DFT results

| formula | space group | system | method | remark | result | lab value |
|---|---|---|---|---|---|---|
| Cs2Ni3S4 | P63/mmc, No. 194 | Li substitutional on Ni (Li_Ni), 1-in-12 replacement | HSE06 | - | calculated widest gap near the Fermi level 1.802 eV; calculated gap between filled and empty levels 0.000 eV | - |
| Fe4Co4PtNi | P4mm | Cr substituting for Fe (site 1 of 4), 1 in 16 | PBEsol | doubtful | net spin moment of the cell 74.03 μB | - |
| Co2Pt2Ni7 | C2/m, No. 12 | - | r2SCAN | - | density of states within about 0.4 eV of the Fermi level 1.032 states/eV per atom; spin polarisation near the Fermi level -70.70 %; largest spin moment on one atom 2.032 μB | - |
| Ta3NbSn2O12 | P1 | - | MACE-MPA-0 (machine-learned potential) | - | bulk modulus 96 GPa | - |
| Ti8PbSi3N4 | R-3m, No. 166 | - | r2SCAN | - | density of states within about 0.4 eV of the Fermi level 0.686 states/eV per atom | - |
| FeCoSi | - | (010) film, about 7 Å thick, with Hf for the outermost Co | HSE06 | - | calculated band gap 0.00 eV | - |
| Pt3NiCuAl7 | Amm2, No. 38 | neutral Ni on the Pt site (Ni_Pt) (next to 7 Al and 1 Ni), 24-atom simulation cell, with respect to the elemental phases | HSE06 | doubtful: it includes the strain energy of another functional's geometry | defect formation energy 1.58 eV | - |
| CoFe | Pm-3m, No. 221 | (110) slab, 9.9 Å thick layer | HSE06 | - | net moment 2.48 μB per atom | - |
| Au2CuGa2 | Fmm2, No. 42 | - | r2SCAN | - | density 12.37 g/cm³; mean distance to the nearest neighbour 2.532 Å; mean distance from Au to its 10 nearest neighbours 2.798 Å | - |
| Rb2KAt3 | P-3m1, No. 164 | (11-20) slab, 5.2 Å thick layer | HSE06 | - | calculated smallest direct gap 3.980 eV | - |
| W5Ag | - | (010) film, roughly 14 Å in thickness, corresponding to a {100} face of the cubic parent | PBEsol | - | density of states within about 0.2 eV of the Fermi level 1.001 states/eV per atom | - |
| HfPt2S2Se4 | C2/m, No. 12 | - | GLLB-SC | doubtful | mean electron mass 0.74 electron masses | - |
| ScPd5Ag2 | I4/mmm, No. 139 | (100) slab, 6.0 Å thick layer | WC | doubtful: it includes the strain energy of another functional's geometry | surface energy 1.72 J/m² | - |
| Hf3RhCu2Al3 | P31m, No. 157 | - | r2SCAN | - | density of states within about 0.4 eV of the Fermi level 0.567 states/eV per atom | - |
| PdCrO4 | I41md, No. 109 | (100) slab, 9.5 Å thick layer | r2SCAN | - | net moment 0.22 μB per atom | - |
| Ti5In6 | Immm, No. 71 | (001) slab, 13.2 Å thick layer | PBEsol | - | surface energy 1.48 J/m² | - |
| MgZnO2 | P3m1 | - | HSE06 | - | calculated widest gap near the Fermi level 3.313 eV; calculated gap between filled and empty levels 3.313 eV | Mg0.5Zn0.5O (alloy): band gap 4.5 eV (film, metastable solid solution) |
| MgGa2Se2Te2 | C2, No. 5 | In substitutional on Mg (In_Mg), 1-in-5 replacement | PBEsol | doubtful | substitution energy 1.85 eV | - |
| GaSF | R3m, No. 160 | sheet, 1 ML | PET-MAD-S 1.6+D3(BJ) (machine-learned potential) | - | cleavage energy 0.48 J/m² | - |
| YRh2PtB | P2/m, No. 10 | - | r2SCAN | - | density of states within about 0.4 eV of the Fermi level 0.125 states/eV per atom | - |
| Ti5In11 | P4mm, No. 99 | Sn substitutional on In (Sn_In) (site 1 of 7), 1-in-22 replacement | PBEsol | - | substitution energy 0.06 eV | - |
| Sc5Ga2Te | Fmmm, No. 69 | neutral vacant Te site (Vac_Te), 32-atom simulation cell | r2SCAN | - | density of states within about 0.4 eV of the Fermi level 1.032 states/eV per atom | - |
| Ba2RhAgN | P4/mmm | O substituting for N, 1 in 6 | r2SCAN+rVV10 | - | density of states within about 0.4 eV of the Fermi level 0.386 states/eV per atom | - |
| Zr4CoAg | P4/mmm, No. 123 | neutral vacant Ag site (Vac_Ag), 24-atom simulation cell | r2SCAN | - | mean outward shift of the defect site's first shell of neighbours -0.020 Å; largest shift of a host atom 0.034 Å | - |